First-principles data

## MgTi3C [Pm-3m], point defect Sn_Mg, 1 of 8 replaced
PBEsol results
substitutional energy: -2.1 eV

## Sr2SO5 [C2]
SevenNet-0 (machine-learned potential) results
Debye temperature derived from elastic moduli: 290.0 K